Simulation summary

## amorphous HfO2 with 6.7 OH per nm², tricarbonyl(trimethylenemethane)ruthenium adsorbed on a full inhibitor layer of acetylacetone (enol) (bound by Hacac + OH* → C5H7O2* + H2O; 3.3 per nm²), less one molecule per cell,, 1.19 nm² cell
r²SCAN+rVV10 results
remark: not checked against measurements; one patch of a glass that a learned potential made
energy of molecular adsorption, with negative values meaning bound: -0.52 eV